Calculated properties

Bi2O2Se in I4/mmm
functional: r2SCAN+rVV10
magnetic moment: 0.00 μB per atom

MgBeSn2As4 in I-4
functional: r2SCAN meta-GGA
ion-clamped dielectric constant (r²SCAN): 10.96